Computed values

r2SCAN-D4/SMD//B3LYP-D4 gives the aqueous cleavage of the In-O bond of InCl2(H2O)-OIn(OH)2(H2O) (a cluster model of In2O3) by HF (3 further explicit waters, etchant at 1 mol/L, a path on which the metal first binds the new group) (remark: this method missed its lab check; the change with temperature is unreliable; the metal has fewer neighbors than in many solids, so may react far more easily than its film; the metal may hold too few waters; ωB97M-V's barriers on metals are below measured ones; forms with a further bridge, which can be much lower, were left out) a log10 of the Eyring rate constant per bond (s⁻¹) at 80 °C and 1 M etchant of 8.0. r2SCAN-D4/SMD//B3LYP-D4 gives the silicon nitride wet-etch step in which aqueous H3O⁺ breaks the Si-N bond of the model cluster SiF3-N(SiH3)2 by acid hydrolysis (etchant at 1 mol/L, no additional explicit waters, associative path) (remark: this method missed its lab check; the change with temperature is unreliable; with so few waters the barrier may be far off; ωB97M-V's Si-N barriers are far below those from measured etch rates) a log10 of the Eyring rate constant per bond (s⁻¹) at 80 °C and 1 M etchant of -1.5 and a log10 of the Eyring rate constant per bond (s⁻¹) at 160 °C and 1 M etchant of 0.0. r2SCAN-D4/SMD//B3LYP-D4 gives the aqueous cleavage of the In-O bond of In(OH)2(H2O)-OGa(OH)2(H2O) (a cluster model of an oxide of In, Ga, Zn or Sn, such as IGZO or ITO) by HCl (3 additional explicit water molecules, 1 M preassociated etchant, incoming ligand binds to the metal first) (remark: this method missed its lab check; the change with temperature is unreliable; the metal has fewer neighbors than in many solids, so may react far more easily than its film; the metal may hold too few waters; ωB97M-V's barriers on metals are below measured ones; forms with a further bridge, which can be much lower, were left out) a log10 of the pseudo-first-order Eyring rate constant per bond in s⁻¹ at 80 °C and 1 mol/L preassociated etchant of 7.9. ωB97M-V/C-PCM//B3LYP-D4 gives the aqueous cleavage of the Ge-H bond of GeH3-H by water (helped by NH3) (3 further explicit waters, etchant at 1 mol/L, direct path with no adduct) (remark: this method missed its lab check; the change with temperature is unreliable; ωB97M-V's barriers for Ge and SiGe are far above those from measured etch rates) a log10 of the Eyring rate constant per bond (s⁻¹) at 80 °C and 1 M etchant of -10.9. LC-ωPBE-D3(BJ)/SMD//B3LYP-D4 predicts that hydrolytic cleavage of the Si-C linkage of Si(OH)3-C6H5 by H3O⁺(aq) (cluster model, low-k film as deposited or plasma-treated) (direct reaction in 1 M etchant without forming an adduct, 3 extra explicit solvent waters) (remark: this method missed its lab check; the change with temperature is unreliable; probably too high, as the hydronium must stay beside the bond) has a log10 of the Eyring rate constant per bond (s⁻¹) at 80 °C and 1 M etchant of -8.7 and a log10 of the Eyring rate constant per bond (s⁻¹) at 160 °C and 1 M etchant of -6.6. ωB97M-V/C-PCM//B3LYP-D4 gives the wet-etch step in which aqueous OH⁻ and N(CH3)4⁺ together break the Ge-Si bond of the SiGe model Ge(SiH3)3-SiH3 (extra explicit H2O: 3, etchant: 1 mol/L, preassociated, pathway: direct, no adduct) (remark: this method missed its lab check; the change with temperature is unreliable; ωB97M-V's barriers for Ge and SiGe are far above those from measured etch rates) a log10 of the pseudo-first-order Eyring rate constant per bond in s⁻¹ at 80 °C and 1 mol/L preassociated etchant of -7.2. LC-ωPBE-D3(BJ)/SMD//B3LYP-D4 gives the aqueous cleavage of the Ti-O bond of Ti(OH)3-OTi(OH)3 (a cluster model of TiO2) by H2SO4 (3 further explicit waters, etchant at 1 mol/L, its parts already together, a path on which the metal first binds the new group) (remark: this method missed its lab check; the change with temperature is unreliable; the metal has fewer neighbors than in many solids, so may react far more easily than its film; the metal may hold too few waters; ωB97M-V's barriers on metals are below measured ones; forms with a further bridge, which can be much lower, were left out) a log10 of the pseudo-first-order Eyring rate constant per bond in s⁻¹ at 160 °C and 1 mol/L preassociated etchant of 7.7. LC-ωPBE-D3(BJ)/SMD//B3LYP-D4 gives H3O⁺-assisted hydrolysis of the Ge–N bond of GeF3-NHGe(OH)3 (a model cluster for the oxidized germanium nitride surface) in water (3 added explicit waters, c(etchant) = 1 mol/L, along the associative path) (remark: this method missed its lab check; the change with temperature is unreliable; probably too high, as the hydronium must stay beside the bond) a log10 of the Eyring rate constant per bond (s⁻¹) at 80 °C and 1 M etchant of 4.6 and a log10 of the Eyring rate constant per bond (s⁻¹) at 160 °C and 1 M etchant of 5.3. DLPNO-CCSD(T)/CBS//B3LYP-D4 plus ωB97M-V/SMD solvation predicts that H3O⁺-promoted acid hydrolysis of the Si-Br bond of the halogen-etched Si model cluster Si(SiH3)3-Br in water (1 M etchant, no further explicit water, direct path not via an adduct) (remark: this method missed its lab check; the change with temperature is unreliable; with so few waters the barrier may be far off) has a log10 of the Eyring rate constant per bond (s⁻¹) at 80 °C and 1 M etchant of -19.8 and a log10 of the Eyring rate constant per bond (s⁻¹) at 160 °C and 1 M etchant of -15.0. ωB97M-V/C-PCM//B3LYP-D4 gives the aqueous oxidation of the Si-H bond of Si(CH3)3-H (a cluster model of hydrogen-rich SiC or SiCO) by HO2⁻ (3 extra explicit H2O, [etchant] = 1 M, multistep oxidation pathway) (remark: this method missed its lab check; the change with temperature is unreliable) a log10 of the Eyring rate constant per bond (s⁻¹) at 80 °C and 1 M etchant of -3.9. r2SCAN-D4/SMD//B3LYP-D4 gives the aqueous oxidation of the Si-B bond of SiH2(OH)-BH3⁻ (a cluster model of boron-doped silicon) by H2O2 with NH3 (extra explicit H2O: 3, etchant: 1 M and preassociated, oxidation: single-step) (remark: this method missed its lab check; the change with temperature is unreliable) a log10 of the pseudo-first-order Eyring rate constant per bond in s⁻¹ at 80 °C and 1 mol/L preassociated etchant of 2.2. ωB97M-V/C-PCM//B3LYP-D4 gives the aqueous-phase hydrolysis of the Si-Ge linkage by H3O⁺ in the SiH(GeH3)2-GeH3 cluster representing SiGe (direct reaction in 1 M etchant without forming an adduct, 3 extra explicit solvent waters) (remark: this method missed its lab check; the change with temperature is unreliable; probably too high, as the hydronium must stay beside the bond; ωB97M-V's barriers for Ge and SiGe are far above those from measured etch rates) a log10 of the Eyring rate constant per bond (s⁻¹) at 80 °C and 1 M etchant of -17.4 and a log10 of the Eyring rate constant per bond (s⁻¹) at 160 °C and 1 M etchant of -13.6. LC-ωPBE-D3(BJ)/SMD//B3LYP-D4 predicts that the aqueous cleavage of the Zr-O bond of ZrF3-OSi(OH)3 (a cluster model of a silicate of Zr) by water (hydrolysis pathway, in pure water, 3 extra water molecules treated explicitly) (remark: this method missed its lab check; the change with temperature is unreliable; the metal has fewer neighbors than in many solids, so may react far more easily than its film; the metal may hold too few waters; ωB97M-V's barriers on metals are below measured ones; forms with a further bridge, which can be much lower, were left out) has a log10 of the reaction rate per bond in 1/s from the Eyring equation for pure water at 80 °C of 4.4 and a log10 of the reaction rate per bond in 1/s from the Eyring equation for pure water at 160 °C of 5.9. LC-ωPBE-D3(BJ)/SMD//B3LYP-D4 gives the reaction of Si(OH)3-F with aqueous H3O⁺ that breaks the Si-F bond by acid hydrolysis (6 added explicit waters, c(etchant) = 1 mol/L, along the associative path) (remark: this method missed its lab check; the change with temperature is unreliable; probably too high, as the hydronium must stay beside the bond) a log10 of the Eyring rate constant per bond (s⁻¹) at 80 °C and 1 M etchant of -0.3 and a log10 of the Eyring rate constant per bond (s⁻¹) at 160 °C and 1 M etchant of 0.0. PBE0-D3(BJ)/SMD//B3LYP-D4 predicts that the aqueous cleavage of the Si-N bond of Si(NH2)(OH)2-NHSiH3 (a cluster model of silicon nitride) by H2F3⁻ (3 further explicit waters, etchant at 1 mol/L, associative path) (remark: this method missed its lab check; the change with temperature is unreliable; probably overstates the barrier, as another protonated group would leave first; ωB97M-V's Si-N barriers are far below those from measured etch rates) has a log10 of the Eyring rate constant per bond (s⁻¹) at 80 °C and 1 M etchant of 7.9. PBE0-D3(BJ)/SMD//B3LYP-D4 gives the oxidation of the Al–As bond in the AlAs cluster model Al(OH)2(H2O)-AsH2 by H2O2 in aqueous solution (3 extra explicit H2O, [etchant] = 1 M, multistep oxidation pathway) (remark: this method missed its lab check; the change with temperature is unreliable; the metal has fewer neighbors than in many solids, so may react far more easily than its film; the metal may hold too few waters; ωB97M-V's barriers on metals are below measured ones) a log10 of the Eyring rate constant per bond (s⁻¹) at 80 °C and 1 M etchant of 5.5. DLPNO-CCSD(T)/CBS//B3LYP-D4 plus ωB97M-V/SMD solvation predicts that the aqueous cleavage of the Si-Si bond of SiH3-SiH3 (a cluster model of silicon) by F⁻ (4 added explicit waters, c(etchant) = 1 mol/L, along the associative path) (remark: this method missed its lab check; the change with temperature is unreliable; rough, as its top isn't a saddle) has a log10 of the Eyring rate constant per bond (s⁻¹) at 80 °C and 1 M etchant of -1.6. PBE0-D3(BJ)/SMD//B3LYP-D4 gives aqueous-phase scission of the silicon–oxygen bond in Si(OSiH3)F2-OSiH3 (a molecular model for SiO2) by the F⁻ ion (etchant at 1 mol/L, no additional explicit waters, associative path) (remark: this method missed its lab check; the change with temperature is unreliable; rough, as its top isn't a saddle; with so few waters the barrier may be far off) a log10 of the Eyring rate constant per bond (s⁻¹) at 80 °C and 1 M etchant of -4.2. ωB97M-V/C-PCM//B3LYP-D4 gives the SiHF-Si bond along an edge of a ten-atom silicon cage with H caps, as on Si(100), under aqueous H2O2/NH3 oxidation (3 additional explicit water molecules, 1 M preassociated etchant, stepwise oxidation) (remark: this method missed its lab check; the change with temperature is unreliable) a log10 of the pseudo-first-order Eyring rate constant per bond in s⁻¹ at 80 °C and 1 mol/L preassociated etchant of 6.8. DLPNO-CCSD(T)/CBS//B3LYP-D4 plus ωB97M-V/SMD solvation predicts that the aqueous cleavage of the Si-Si bond of Si(SiH3)F2-SiH3 (a cluster model of silicon) by HF2⁻ (1 further explicit water, etchant at 1 mol/L, associative path) (remark: this method missed its lab check; the change with temperature is unreliable; with so few waters the barrier may be far off) has a log10 of the Eyring rate constant per bond (s⁻¹) at 80 °C and 1 M etchant of 2.8. PBE0-D3(BJ)/SMD//B3LYP-D4 gives cleavage of the Ga–O bond by the oxygen atom of NH2OH in a Ga(OH)2(H2O)-OGa(OH)2(H2O) cluster representing Ga2O3 in water (3 additional explicit waters, etchant concentration 1 mol/L, via initial coordination of the entering group to the metal) (remark: this method missed its lab check; the change with temperature is unreliable; the metal has fewer neighbors than in many solids, so may react far more easily than its film; the metal may hold too few waters; ωB97M-V's barriers on metals are below measured ones; forms with a further bridge, which can be much lower, were left out) a log10 of the Eyring rate constant per bond (s⁻¹) at 80 °C and 1 M etchant of 8.4. LC-ωPBE-D3(BJ)/SMD//B3LYP-D4 predicts that the cleavage of the Si–H bond in the Si(GeH3)3–H cluster model of SiGe by NH2O⁻ in aqueous solution (3 added explicit waters, c(etchant) = 1 mol/L, along the associative path) (remark: this method missed its lab check; the change with temperature is unreliable) has a log10 of the Eyring rate constant per bond (s⁻¹) at 80 °C and 1 M etchant of 0.1. ωB97M-V/C-PCM//B3LYP-D4 gives the aqueous oxidation of the Si-Si bond of SiF3-SiH3 (a cluster model of silicon) by peracetic acid with HF (3 further explicit waters, etchant at 1 mol/L, its parts already together, multistep oxidation) (remark: this method missed its lab check; the change with temperature is unreliable) a log10 of the pseudo-first-order Eyring rate constant per bond in s⁻¹ at 80 °C and 1 mol/L preassociated etchant of 2.5. LC-ωPBE-D3(BJ)/SMD//B3LYP-D4 predicts that the aqueous cleavage of the Ge-Ge bond of GeH2-Ge on an edge of a ten-atom cage cut from germanium and capped with H, as on a (100) face (a cluster model of germanium) by water (3 further explicit waters, in pure water, direct path with no adduct) (remark: this method missed its lab check; the change with temperature is unreliable; rough, as its top isn't a saddle; ωB97M-V's barriers for Ge and SiGe are far above those from measured etch rates) has a log10 of the reaction rate per bond in 1/s from the Eyring equation for pure water at 80 °C of -16.3 and a log10 of the reaction rate per bond in 1/s from the Eyring equation for pure water at 160 °C of -12.4.